DFT results

When CdZn$_{2}$S$_{3}$ in P3m1, No. 156 (biaxially strained by +1.6% in the (0001) plane) is calculated with GGA-PBEsol, the strain normal to the (0001) plane is -1.122 %.
We ran rev-vdW-DF2 on Mo$_{2}$STe$_{3}$ in P$\bar{3}$m1, No. 164 (biaxially strained by -0.75% in the (0001) plane) and found that its strain normal to the (0001) plane is 0.332 %.
When Pb3HfZr2O9 in P3m1 (+1.5% biaxial strain in the (0001) plane) is calculated with GGA-PBEsol, the strain normal to the (0001) plane is -1.323 %.
We ran r²SCAN on Hf$_{8}$C$_{5}$ in R$\bar{3}$m, No. 166 (biaxially strained by +1% in the (0001) plane) and found that its strain normal to the (0001) plane is -0.535 %.
When rhombohedral aluminium trifluoride (biaxially strained by +1% in the (0001) plane) is calculated with GGA-PBEsol, the strain normal to the (0001) plane is -0.290 %.
We ran GGA-PBEsol on WMoN$_{2}$ in P3m1, No. 156 (biaxially strained by -3% in the (0001) plane) and found that its strain normal to the (0001) plane is 2.044 %.
When PbSiC$_{2}$ in P3m1, No. 156 (biaxially strained by -1% in the (0001) plane) is calculated with GGA-PBE, the strain normal to the (0001) plane is 0.275 %.
We ran GGA-PBE on TaVN$_{2}$ in P3m1, No. 156 (biaxially strained by -1% in the (0001) plane) and found that its strain normal to the (0001) plane is 0.807 %.